Simulation summary

one Cd atom on free-standing graphene with a trivacancy; RPBE on r²SCAN+rVV10 geometries (remark: not checked against measurements; leaving the opening costs more; this method shows no barrier at that structure); Eb for penetration through the sheet, from the most stable site: -0.24 eV